1. TiCl$_{3}$(ads) → TiCl$_{2}$(ads) + Cl(ads) on TiSi$_{2}$(111) (C54 phase, Si termination, Si precoverage 13.2 nm⁻²), in-plane cell area 1.36 nm²: harmonic transition-state theory on RPBE//rev-vdW-DF2 (remark: the surface itself rearranges; an adsorbed state may be short-lived; the search may have missed a lower arrangement of the layer) base-10 logarithm of the per-site reverse rate constant in s⁻¹ at 300 °C and unit coverages 1.4
2. reaction Ti(CH$_{3}$)$_{2}$* + H* → Ti(CH$_{3}$)* + CH$_{4}$* on Al-terminated Al$_{3}$Ti(110): harmonic transition-state theory on r²SCAN+rVV10//rev-vdW-DF2 (remark: the same calculation in rev-vdW-DF2 missed its lab check on barriers; the saddle is only one stage's, and another may be higher; DFT didn't follow the whole path) base-10 logarithm of the per-site reverse rate constant in s⁻¹ at 300 °C and unit coverages 5.3
3. decomposition of surface-bound HCOOH to surface-bound COOH and H on Mo(110) with 5.3 coadsorbed Br atoms per nm², in-plane cell area 1.12 nm²: harmonic transition-state theory on RPBE//rev-vdW-DF2 (remark: the layer rearranges into a higher form than its reference, and a lower one may exist; the barrier may be too high, as the path starts above the reactants' lowest state) base-10 logarithm of the per-site reverse rate constant in s⁻¹ at 300 °C and unit coverages 5.2
4. dissociation of adsorbed Mo(NH)Cl$_{4}$ into adsorbed Mo(NH)Cl$_{3}$ and Cl on Mo/N-terminated β-Mo$_{2}$N(001): harmonic transition-state theory on rev-vdW-DF2 (remark: this method missed its lab check on barriers; the program warned about an electronic state) base-10 logarithm of the per-site reverse rate constant in s⁻¹ at 300 °C and unit coverages 4.2
5. reaction Rh(MeCp)(chd)* + O* → Rh(MeCp)* + cyclo[CH(O)CHCH2CH2CHCH]* on Rh(211), chd: 1,3-cyclohexadiene: harmonic transition-state theory on r²SCAN+rVV10//rev-vdW-DF2 (remark: the same calculation in rev-vdW-DF2 missed its lab check on barriers; the energy of spin polarization is rev-vdW-DF2's; the barrier may be too low, as DFT didn't follow the whole path; DFT didn't follow the whole path; the slab's lower magnetic state isn't used) base-10 logarithm of the per-site reverse rate constant in s⁻¹ at 300 °C and unit coverages -7.4
6. surface reaction Zn(C$_{2}$H$_{5}$)$_{2}$_ads → Zn(C$_{2}$H$_{5}$)_ads + C$_{2}$H$_{5}$_ads over Cu(111): harmonic transition-state theory on optB88-vdW//rev-vdW-DF2 (remark: the same calculation in rev-vdW-DF2 missed its lab check on barriers; it probably has a faster way to split; no saddle, as the path falls straight to the products; a reactant or product has no intact minimum) base-10 logarithm of the per-site reverse rate constant in s⁻¹ at 300 °C and unit coverages 9.8
7. TiSi(210) surface reaction SiBr$_{3}$Cl* → SiBr$_{2}$Cl* + Br* (Si-terminated slab, cell edges b < c < a): harmonic transition-state theory on RPBE//rev-vdW-DF2 (remark: the saddle is mainly another motion than the bond's breaking) base-10 logarithm of the per-site reverse rate constant in s⁻¹ at 300 °C and unit coverages -3.6, log10 of the reactive uptake coefficient per gas-surface collision at T = 300 °C -8.9
8. SiFN(CH$_{3}$)$_{2}$* fragmentation step giving N(CH$_{3}$)$_{2}$* + SiF* on a NiSi(111) slab with an Ni/Si mixed termination: harmonic transition-state theory on RPBE//rev-vdW-DF2 base-10 logarithm of the per-site reverse rate constant in s⁻¹ at 300 °C and unit coverages 2.8
9. CHCHC* → CHCC* + H* on the Sc/Si-terminated ScSi(010) surface (lattice constants c < a < b): harmonic transition-state theory on RPBE//rev-vdW-DF2 (remark: the program warned about an electronic state) base-10 logarithm of the per-site reverse rate constant in s⁻¹ at 300 °C and unit coverages 1.7
10. the reaction C2H6* → C2H5* + H* on Si-terminated NiSi2(111): harmonic transition-state theory on RPBE//rev-vdW-DF2 base-10 logarithm of the per-site reverse rate constant in s⁻¹ at 300 °C and unit coverages -3.6, log10 of the reactive uptake coefficient per gas-surface collision at T = 300 °C -18.5
11. reaction Co(CH3CH(CH2)CH3)(tmeda)Cl* → Co(tmeda)Cl* + CH3CH(CH2)CH3* on Al/Co-terminated CoAl(110), tmeda: tetramethylethylenediamine: harmonic transition-state theory on RPBE//rev-vdW-DF2 (remark: the barrier may be far too high, as the path may not begin at the reactant's lowest pose) base-10 logarithm of the per-site reverse rate constant in s⁻¹ at 300 °C and unit coverages 3.1
12. the reaction SiF(CH3)3* → Si(CH3)3* + F* on Ru(0001): harmonic transition-state theory on RPBE//rev-vdW-DF2 (remark: a lower path, on which other bonds change too, may exist; only an estimate, as no saddle converged) base-10 logarithm of the per-site reverse rate constant in s⁻¹ at 300 °C and unit coverages 6.2, log10 of the reactive uptake coefficient per gas-surface collision at T = 300 °C -21.5